Simulation summary

alpha-cristobalite SiO2 (101) surface carrying 4.9 × 10¹⁴ single silanols/cm², band of the O-H stretch of weakly hydrogen-bonded OH bonded to Si (the higher in wavenumber of 2 such; 2 modes per cell) at the reacting site before the step O-H* + SiMe3(NMe2) → O-SiMe3* + HNMe2, in-plane cell area of 1.6 nm²
functional: rev-vdW-DF2
average length of the stretching bonds: 0.976 Å